According to r²SCAN+U+rVV10, Tl2NiBr6 in Fm-3m has an E_f of -0.56 eV per atom.

At the r²SCAN+rVV10 level, C10H14NO5P in P21 shows an E_f of -0.50 eV per atom.

At the DFT (r2SCAN) level, Ca2MnPt3Ge4 in P-4m2 shows an E_f of -0.76 eV per atom.

According to DFT (r2SCAN), MgMnCr2Se6 in R3 has an E_f of -0.84 eV per atom.

At the DFT (r2SCAN) level, PrPd2As2 in I4/mmm shows an E_f of -0.94 eV per atom.

According to DFT (r2SCAN), La2Pd2In in P4/mbm has an E_f of -0.90 eV per atom.

At the r²SCAN+rVV10 level, Rb2PbUS4 in P2/m shows an E_f of -1.47 eV per atom.

At the DFT (r2SCAN) level, CrFe6Al5 in Cmmm shows an E_f of -0.11 eV per atom.

At the DFT (r2SCAN) level, Mg2ZrCo in P4mm shows an E_f of -0.05 eV per atom.

According to r²SCAN+U, MnTi3(PO4)6 in R3 has an E_f of -2.52 eV per atom.

At the r²SCAN+rVV10 level, Pt3Au3Te8 in R-3m shows an E_f of -0.20 eV per atom.

At the DFT (r2SCAN) level, Cu4In in I4/m shows an E_f of 0.01 eV per atom.